Within MACE-MPA-0 (machine-learned potential), Zr2PbCaO6 [Pmm2, No. 25] is found to have a cell volume per atom of 15.0 Å³ per atom. Within PBEsol, Pb2TiSnO6 [P4mm] is found to have a cell volume per atom of 13.0 Å³ per atom. Al5P3As2 [R3m] (-1% uniaxial strain along [0001]) was studied in PBE, where its cell volume per atom equals 21.8 Å³ per atom. ordered In0.5Al0.5P0.25As0.75 [R3m, No. 160] (biaxially strained by -0.8% in the (11-20) plane) was studied in PBEsol, where its cell volume per atom equals 19.7 Å³ per atom.